{"compound": "C18H14N2S4", "space_group": "P21/c", "system": "+0.5% biaxial strain in the (100) plane", "method": "r2SCAN+D3(BJ)", "remark": "doubtful", "average electron effective mass [m₀]": 3.24}